DFT results

Within transition-state theory on r²SCAN+rVV10, the reaction Mo(PhEt)2 → C16H19Mo* + H* (by C-H scission; Mo(PhEt)2 = bis(ethylbenzene)molybdenum) at a full inhibitor layer of butanal (bound by butanal → C4H7O* + ½ H2; 5.9 per nm²) on bare Mo(110) (1.54 nm² cell, gas at 10 Pa) (remark: not checked against measurements; an unconfirmed saddle; assumes that the H is carried off; with estimated vibrations) is found to have a log10 of the net rate per site in s⁻¹, ignoring competing reactions (150 °C) of -26.9, a log10 of the net rate per site in s⁻¹, ignoring competing reactions (250 °C) of -22.2 and a log10 of the net rate per site in s⁻¹, ignoring competing reactions (350 °C) of -18.9.
The reaction [C5H7O2]* + HfCp(NMe2)3 → NMe2* + [C5H7O2]Hf(C5H5)(NMe2)2* (HfCp(NMe2)3 = (cyclopentadienyl)tris(dimethylamido)hafnium) at a full inhibitor layer of acetylacetone (enol) (bound by Hacac + OH* → C5H7O2* + H2O; 3.3 per nm²), less one molecule per cell, on amorphous HfO2 with 6.7×10¹⁴ OH/cm² (1.19 nm² cell, gas at 10 Pa) was studied in transition-state theory on rev-vdW-DF2//r²SCAN+rVV10 (remark: not checked against measurements; a higher saddle may lie on the way; from a constrained structure, not a true saddle; one patch of a glass that a learned potential made; other bonds change too; with estimated vibrations), where its log10 of the net rate per site in s⁻¹, ignoring competing reactions (150 °C) equals -30.9, its log10 of the net rate per site in s⁻¹, ignoring competing reactions (250 °C) equals -25.9 and its log10 of the net rate per site in s⁻¹, ignoring competing reactions (350 °C) equals -22.5.
Within transition-state theory on optB88-vdW//r²SCAN+rVV10, the reaction MoF6 → MoF5* + F* at a full inhibitor layer of butylphosphonic acid (bound by BuPO3H2 + OH* → PC4H10O3* + H2O; 3.4 per nm²) on amorphous SiO2 with 4.1×10¹⁴ OH/cm² (1.45 nm² cell, gas at 10 Pa) (remark: not checked against measurements; an unconfirmed saddle; one patch of a glass that a learned potential made; the product can fall back, so it assumes a further step that takes 1 s; the slab has a lower form; with estimated vibrations) is found to have a log10 of the net rate per site in s⁻¹, ignoring competing reactions (250 °C) of -15.5, a log10 of the net rate per site in s⁻¹, ignoring competing reactions (400 °C) of -14.8 and a log10 of the net rate per site in s⁻¹, ignoring competing reactions (550 °C) of -14.3.
Within transition-state theory on r²SCAN+rVV10, the reaction Ru(EtCp)(dmpd) → C14H19Ru* + H* (by C-H scission; Ru(EtCp)(dmpd) = (2,4-dimethylpentadienyl)(ethylcyclopentadienyl)ruthenium) on bare Cu(111) (0.88 nm² cell, gas at 10 Pa) (remark: this method missed its lab check on sticking probabilities; assumes that the H is carried off; crowded by its periodic images) is found to have a log10 of the net rate per site in s⁻¹, ignoring competing reactions (150 °C) of 1.3, a log10 of the net rate per site in s⁻¹, ignoring competing reactions (250 °C) of 1.0, a log10 of the net rate per site in s⁻¹, ignoring competing reactions (350 °C) of 0.7 and a log10 of the net rate per site in s⁻¹, ignoring competing reactions (450 °C) of 0.6.
Within transition-state theory on HSE06-D3(BJ)//r²SCAN+rVV10, the reaction BuSH → SBu* + H* (by S-H scission; BuSH = butanethiol) on amorphous TiO2 with 4.1×10¹⁴ OH/cm² (1.46 nm² cell, gas at 10 Pa) (remark: r2SCAN+rVV10 missed its lab check on sticking probabilities; one patch of a glass that a learned potential made; the product can fall back, so it assumes a further step that takes 1 s; the product is barely a minimum; with estimated vibrations) is found to have a log10 of the net rate per site in s⁻¹, ignoring competing reactions (150 °C) of -5.4, a log10 of the net rate per site in s⁻¹, ignoring competing reactions (250 °C) of -6.7, a log10 of the net rate per site in s⁻¹, ignoring competing reactions (350 °C) of -8.0 and a log10 of the net rate per site in s⁻¹, ignoring competing reactions (450 °C) of -8.9.
The reaction O-H* + MoOF4 → O-MoOF3* + HF on amorphous Ta2O5 with 4.7×10¹⁴ OH/cm² (1.27 nm² cell, gas at 10 Pa) was studied in transition-state theory on optB88-vdW//r²SCAN+rVV10 (remark: r2SCAN+rVV10 missed its lab check on sticking probabilities; a lower path may exist; a proton moves first, over the path's highest saddle; includes a surface proton's move; one patch of a glass that a learned potential made; the slab has a lower form; with estimated vibrations), where its log10 of the net rate per site in s⁻¹, ignoring competing reactions (150 °C) equals 4.3, its log10 of the net rate per site in s⁻¹, ignoring competing reactions (250 °C) equals 4.2, its log10 of the net rate per site in s⁻¹, ignoring competing reactions (350 °C) equals 4.2 and its log10 of the net rate per site in s⁻¹, ignoring competing reactions (450 °C) equals 4.2.
The reaction WCl5 → WCl4* + Cl* at a full inhibitor layer of acetylacetone (enol) (bound by Hacac → C5H7O2* + ½ H2; 2.7 per nm²), less one molecule per cell, on bare W(110) (1.48 nm² cell, gas at 10 Pa) was studied in transition-state theory on r²SCAN+rVV10 (remark: not checked against measurements; the product can fall back, so it assumes a further step that takes 1 s; with estimated vibrations), where its log10 of the net rate per site in s⁻¹, ignoring competing reactions (250 °C) equals -2.6, its log10 of the net rate per site in s⁻¹, ignoring competing reactions (400 °C) equals -2.0 and its log10 of the net rate per site in s⁻¹, ignoring competing reactions (550 °C) equals -1.6.
Within transition-state theory on rev-vdW-DF2//r²SCAN+rVV10, the reaction C4H9S* → C4H8 + SH* at a full inhibitor layer of butanethiol (bound by BuSH + OH* → C4H9S* + H2O; 4.1 per nm²) on amorphous MoO3 surface bearing 4.1 OH groups per square nanometer, a model of the native oxide on Mo metal (1.46 nm² cell) (remark: r2SCAN+rVV10 missed its lab check on layers' densities and losses; its electronic state is in doubt; may be too low, as electrons probably enter the slab's coarsely sampled conduction band; one patch of a glass that a learned potential made; the loss may only thin the layer) is found to have a log10 of the net rate per site in s⁻¹, ignoring competing reactions (150 °C) of -9.0, a log10 of the net rate per site in s⁻¹, ignoring competing reactions (250 °C) of -4.7, a log10 of the net rate per site in s⁻¹, ignoring competing reactions (350 °C) of -1.7 and a log10 of the net rate per site in s⁻¹, ignoring competing reactions (450 °C) of 0.4.